Simulation summary

Formula & Case & Functional & A$_{iso}$(¹³C) [MHz] & ¹³C anisotropic hyperfine parameter b (A∥ = a + 2b) [MHz] & Spin density integrated over the atom's Voronoi cell [electrons] & Site-projected net spin of s character (PAW sphere) [electrons] & net p-electron spin within the atom's projector augmented-wave sphere [electrons] \\
\hline
4H-carborundum & boron substitutional on silicon next to a boron substitutional on silicon, 4H polytype, charge -1, spin 1/2, on the hexagonal site of Si and the hexagonal site of Si, about C1 symmetry, nucleus: C with 4 Si at 1.88 to 1.89 Å, 2.96 Å from the atom with the most spin & HSE06 & 14.1 & 3.87 & 0.035 & 0.003 & 0.020 \\